First-principles data

Within r²SCAN, substitutional Cd on the Mg site in AlMgZn (space group #189) (11.1% Cd) is found to have a density of states within about 0.4 eV of the Fermi level of 0.312 states/eV per atom.
Within HSE06+D3(BJ), GaIn3SSe2Te (space group #6) is found to have a theoretical band gap of 1.35 eV.